First-principles data

| Formula | Space group | Case | Method | Computed smallest valence-to-conduction band gap at the same k-point [eV] | experimental value |
|---|---|---|---|---|---|
| 4H-SiC | - | ε_biax = +1% in the (11-20) plane | PBE0@PBE | 4.969 | unstrained SiC (3C, F-43m): smallest direct gap 6.0 eV (298 K) |
| YOBr | - | freestanding sheet, using the SbOBr cell parameters | DFT (LDA) | 4.525 | - |
| wurtzite AlP | P63mc, hexagonal | uniaxial [1-100] strain of +3% | r2SCAN+D3(BJ)-ATM | 2.585 | unstrained AlP (zincblende, F-43m): smallest direct gap 3.63 eV (4 K, optical) |
| 4H-ZnS | P63mc | +1.2% biaxial strain in the (0001) plane | HSE06@PBE | 3.085 | unstrained ZnS (4H, P63mc): band gap 3.85 eV |